| crystal | symmetry | system | theory | remark | average phonon-defect scattering rate at 2 THz due to the mass difference only [ns⁻¹] | average phonon-defect scattering rate at 3 THz due to the mass difference only [ns⁻¹] | average phonon-defect scattering rate at 4 THz due to the mass difference only [ns⁻¹] | average phonon-defect scattering rate at 6 THz due to the mass difference only [ns⁻¹] | average phonon-defect scattering rate at 8 THz due to the mass difference only [ns⁻¹] | average phonon-defect scattering rate at 12 THz due to the mass difference only [ns⁻¹] |
|---|---|---|---|---|---|---|---|---|---|---|
| 4H-SiC | P6$_{3}$mc | oxygen-on-carbon substitution, 4H host, 1 × 10^20 cm^-3 spin-1/2 defects of charge +1 on hexagonal carbon sites, scattering by free electrons and holes omitted | PBEsol (partly with r2SCAN force constants) + T-matrix and Boltzmann transport | the same calculation in r2SCAN missed its lab check on dopants that give free carriers; leaves out scattering by the defect's spin or reorientation; from a small supercell, whose images affect the defect strongly | 0.0016 | 0.0085 | 0.028 | 0.16 | 0.93 | 0.74 |